DFT results

We ran r2SCAN+rVV10 on Zn0.48Ga0.38Sn0.14O1.33 glass (remark: a learned potential made the glass) and found that its dens. is 5.685 g/cm3, its E is 107 GPa, its ⟨CN_cation⟩ is 4.61, its avg. bond length is 1.965 Å and its formation energy is -1.78 eV/atom. When Co-B glass (20 at.% B, balance Co) is calculated with r2SCAN (remark: a learned potential made the glass), the dens. is 8.385 g/cm3, the average CN is 12.1, the avg. bond length is 2.394 Å and the formation energy is 0.0409 eV/atom. When Ti0.71Si0.21Ge0.08Ox glass is calculated with r2SCAN+rVV10 (remark: a learned potential made the glass), the dens. is 3.511 g/cm3, the E is 91.1 GPa, the ⟨CN_cation⟩ is 5.00, the avg. bond length is 1.857 Å and the formation energy is -3.08 eV/atom. We ran r2SCAN+rVV10 on Ti0.51Ta0.24Te0.25O2.12 glass (remark: a learned potential made the glass) and found that its dens. is 5.508 g/cm3, its E is 94.6 GPa, its ⟨CN_cation⟩ is 5.27, its avg. bond length is 1.946 Å and its formation energy is -2.70 eV/atom.